[DFT (r2SCAN)] CdIrF6 (R-3), 193Ir Mössbauer spectrum: nuclear quadrupole splitting of Ir = 7.06 mm/s, Ir-site Vzz = 45.8 ×10²¹ V/m², electric field gradient asymmetry η at the iridium nucleus = 0.00